the gas-phase dissociative electron attachment e⁻ + Sb(CF3)3 → Sb(CF3)2 + CF3⁻; PBE0-D3(BJ)//ωB97X-D3(BJ) (remark: not checked against measurements); thermodynamic threshold energy at 0 K: 0.70 eV
reaction Ru(CO)5(g) + 6 AlH3(N(CH3)3)(g) → RuAl6(s) + 6 N(CH3)3(g) + 5 CO(g) + 9 H2(g); ωB97M-V with measured sublimation enthalpies and rev-vdW-DF2's formation energy of the solid (remark: this method missed its lab check); ΔH_rxn(298 K): 0.28 eV
SiHI₂* → SiI₂* + H* on the Ni/Si-terminated NiSi(010) surface (lattice parameters b < a < c); RPBE//rev-vdW-DF2 (remark: not checked against measurements; a bond is so stretched that an adsorbate may be little more than its pieces); reaction energy with each species adsorbed separately: -0.89 eV
β-Si₃N₄, Ge substitutional on N, in its lowest form at each charge; HSE06 (remark: not checked against measurements); lowest of the three principal elastic dipole components, charge +1, Fermi level pinned to the VBM (positive = lattice dilation): 4.6 eV; intermediate principal value of the elastic dipole tensor (positive = expansive) for charge state +1, Fermi level at the VBM: 36.1 eV; P1 in the +1 charge state for EF = Ev (elastic dipole principal values ordered P1 ≥ P2 ≥ P3, positive for dilatation of the crystal): 36.1 eV
gas-phase dissociation BCl2(NHtBu) → BCl(NHtBu) + Cl; PBE0-D3(BJ)//ωB97X-D3(BJ) (remark: not checked against measurements); D_0: 5.02 eV
gas-phase reaction HfCpCl3 + SiF(OSiH3)3 → HfCl3F + Si(OSiH3)3(cyclo[CHCHCHCHCH]), second reactant: a molecular model of a fluoride; surface modeled: silica; PW6B95-D3(BJ)//ωB97X-D3(BJ) (remark: not checked against measurements); H(TS) − H(separated reactants) at 298 K on the singlet (S = 0) surface: 162.2 kJ mol⁻¹
atomic Cl adsorbed on a free monolayer of WSe2, coverage 0.66 per nm²; r2SCAN+rVV10; deformation energy of the substrate: 0.02 eV; adsorbate-slab interaction energy, excluding deformation energies: -1.00 eV; nonlocal dispersion contribution to the adsorption energy: -0.12 eV; ΔZPE of adsorption: 0.01 eV; highest normal-mode wavenumber of the adsorbate in the harmonic approximation: 247 cm⁻¹
gas-phase dissociative ionization e⁻ + Si(nBu)Cl3 → SiCl3 + nBu⁺ (rearranged) + 2 e⁻; r2SCAN-D4//ωB97X-D3(BJ) (remark: not checked against measurements); thermodynamic threshold energy at 0 K: 10.65 eV
atomically smooth, adsorbate-free RuAl(110) with the CsCl structure, primitive surface cell; LAK + Boltzmann transport (remark: the same calculation in r2SCAN missed its lab check on pure metals); surface diffuseness 1 − p (0 = fully specular): 0.407; one surface's contribution to (ρ − ρ0)d in a thick film, averaged over all current directions: 4.46 μΩ cm nm; thickness-normalized surface resistivity contribution, Δρ·t per surface, thick film, [001] current direction: 0.48 μΩ cm nm; thickness-normalized surface resistivity contribution, Δρ·t per surface, thick film, [1-10] current direction: 8.43 μΩ cm nm; pre-relaxation diffuseness 1 - p of electron scattering (0 if perfectly specular): 0.408; thickness-normalized surface resistivity contribution, Δρ·t per surface, thick film, hypothetical perfectly diffuse surface: 10.95 μΩ cm nm
gaseous TiCl4(PMe3), name: tetrachloro(trimethylphosphine)titanium; PBE0-D3(BJ)//ωB97X-D3(BJ) (remark: not checked against measurements); vertical IE: 8.98 eV; adiabatic IP: 8.16 eV; vertical electron affinity EA_v: 2.01 eV; adiabatic electron affinity (EA_a): 2.49 eV; anion vertical electron detachment energy (VEDE): 2.84 eV
Ru(0001), with a quarter layer of O in hcp hollows (2×2), N atom (bonded to H, C and N; donating an H bond to O) of intact adsorbed 1,2,4-triazole, coverage 0.99 per nm²; RPBE ΔSCF on r2SCAN+rVV10 geometries (remark: not checked against measurements); core-level N 1s binding-energy shift (relative to N bonded to H, C and N in gaseous triazole, after adding the adsorbate-free surface's work function): -1.74 eV
layered hexagonal (held flat) GaN with Ca on 8.33% of the cation sites and Ti on 8.33% of the cation sites, stress-free, one quasi-random Ga40Ca4Ti4N48 cell; r2SCAN+rVV10; effective coordination number of Ga: 3.8; average bond length of Ga: 1.969 Å; effective coordination number of Ca: 4.7; average bond length of Ca: 2.250 Å; effective coordination number of Ti: 4.4; average bond length of Ti: 1.991 Å
amorphous oxide of In and Zn in the atomic ratio 1:3, O atom (bonded to 4 Zn at 1.90 to 2.05 Å), defect-free, quenched sample 1; HSE06 on r2SCAN geometries (remark: such values missed their lab check; a learned potential made the glass); ¹⁷O C_Q: -1.03 MHz
isolated neutral Ba–Re atom pair, lowest electronic state found, relative to the separate atoms; scalar-relativistic LDA (remark: not checked against measurements; lacks spin-orbit coupling, which matters here); pair potential V(r) at r = 1.2 Å: 126.8 eV; pair potential V(r) at r = 1.3 Å: 80.48 eV; pair potential V(r) at r = 1.4 Å: 50.70 eV; pair potential V(r) at r = 1.5 Å: 31.06 eV; pair potential V(r) at r = 1.6 Å: 18.30 eV; pair potential V(r) at r = 1.8 Å: 4.961 eV
Ni₅La₂C₃ (P4/mbm), r2SCAN structure; LAK + Boltzmann transport with a constant relaxation time (remark: the same calculation in r2SCAN missed its lab check on Hall coefficients for a constant mean free path); initial slope dρ_H/dB of the ordinary Hall resistivity for B ∥ a at 295 K (negative if electron-like): 73.6 ×10⁻¹⁰ m³/C; low-field ordinary Hall coefficient RH at 295 K for B ∥ c: 102 ×10⁻¹⁰ m³/C; orientation-averaged normal Hall coefficient at 295 K (low field, negative for n-type conduction): 83.0 ×10⁻¹⁰ m³/C
SiH4 adsorbed on fluorinated anatase TiO2(101), with 5.2 terminal F and 5.2 bridging F per nm², coverage 0.86 per nm², intact; r2SCAN+rVV10; deformation energy of the substrate: 0.00 eV; adsorbate preparation energy: 0.00 eV; adsorbate-slab interaction energy, excluding deformation energies: -0.19 eV; nonlocal dispersion contribution to the adsorption energy: -0.13 eV; ΔZPE of adsorption: 0.03 eV; highest normal-mode wavenumber of the adsorbate in the harmonic approximation: 2246 cm⁻¹